Computed values

According to PBEsol on r²SCAN geometries, interstitial In in a-SiN:H with 20 at.% H (charge state +3, EF at midgap, averaged over the lowest-energy site of each cell) (remark: not checked against measurements; the glass is a bond-switching model; the guest binds to a flaw of the glass in some cells) has a solution energy with bulk indium as the reference state of 4.70 eV and a solution energy referenced to the isolated In atom of 1.98 eV.

At the r²SCAN+rVV10 on r²SCAN geometries level, one additional Zn atom in an amorphous SiOₓ network with x = 1.75 (charge state 0, averaged over the lowest-energy site in each cell) (remark: not checked against measurements; the glass is a bond-switching model) shows a solution energy with bulk zinc as the reference state of 1.31 eV and a solution energy referenced to the isolated Zn atom of -0.37 eV.

According to r²SCAN+rVV10 on rescaled r²SCAN geometries, fluorine at an interstitial site (F_i) in cubic AlMo3 (Pm-3n) (lowest-energy site, F referenced to gas-phase F2) (remark: not checked against measurements) has a dissolution energy neglecting zero-point vibrations of 1.02 eV and a dissolution energy with r2SCAN zero-point correction of 1.07 eV.

At the PBEsol on rescaled r²SCAN geometries level, O trapped at a vacancy in V (Im-3m) (O next to 5 V, including the vacancy's formation, O taken from H2O with release of H2) (remark: not checked against measurements; run without spin, though r2SCAN would give the crystal moments) shows a dissolution energy neglecting zero-point vibrations of 0.17 eV and a dissolution energy with r2SCAN zero-point correction of -0.04 eV.

According to PBEsol on rescaled r²SCAN geometries, C trapped at a vacancy of Au in AuAl2 (Fm-3m) (C next to 6 Al, including the vacancy's formation, C taken from diamond, removed Au referred to the pure element) (remark: not checked against measurements) has a dissolution energy neglecting zero-point vibrations of 3.68 eV.

According to r²SCAN on r²SCAN+rVV10 geometries, one Ne atom in OSG network (SiCOH) of composition Si22C22O33H66 with as many CH3 groups as silicon atoms (most stable site in a single supercell, center 2.54 Å from the nearest unperturbed host atom, shortest guest–host distance d(Ne–H) = 2.61 Å) (remark: not checked against measurements; the glass is a bond-switching model) has a gas insertion energy E_ins (w.r.t. the free gas, negative for binding) of -0.04 eV.

According to RPBE on r²SCAN geometries, an yttrium substitutional on nickel (YNi) in orthorhombic NiSi (Pnma) (chemical-potential range limited by precipitation of the pure elements or by vacancies forming spontaneously, without other compounds as competing phases) (remark: not checked against measurements) has a heat of solution of bulk yttrium at the Ni-rich limit of 3.15 eV and a heat of solution of bulk yttrium at the Si-rich limit of 2.22 eV.

According to r²SCAN, low-density amorphous SiO2 with a single Zn interstitial (charge state +2, EF at midgap, averaged over the lowest-energy site of each cell) (remark: not checked against measurements; the glass is a bond-switching model) has a solution energy with bulk zinc as the reference state of 3.26 eV and a solution energy referenced to the isolated Zn atom of 1.79 eV.

At the HSE06 on r²SCAN geometries level, a single interstitial Zn atom in a-LaAlO3 (charge state +2, EF at midgap, averaged over the lowest-energy site of each cell) (remark: not checked against measurements; a learned potential made the glass) shows a solution energy referenced to the isolated Zn atom of -1.64 eV.

According to RPBE on r²SCAN geometries, an aluminum substitutional on zirconium (AlZr) in cubic ZrN (Fm-3m) (chemical-potential range limited by precipitation of the pure elements or by vacancies forming spontaneously, without other compounds as competing phases) (remark: not checked against measurements) has a heat of solution of bulk aluminum at the Zr-rich limit of 1.87 eV and a heat of solution of bulk aluminum at the N-rich limit of -0.10 eV.

According to DD-PBE0 on r²SCAN geometries, interstitial Co in a-SiN:H with 20 at.% H (charge state +1, EF at midgap, averaged over the lowest-energy site of each cell) (remark: not checked against measurements; the glass is a bond-switching model; the glass settled further in some cells) has a solution energy referenced to the isolated Co atom of -2.20 eV.

According to r²SCAN+rVV10 on r²SCAN geometries, an extra Co atom in amorphous TiO2 (charge +2, Fermi level at mid-gap, mean over cells' lowest sites) (remark: not checked against measurements; a learned potential made the glass) has a solution energy with bulk cobalt as the reference state of -1.97 eV and a solution energy referenced to the isolated Co atom of -6.86 eV.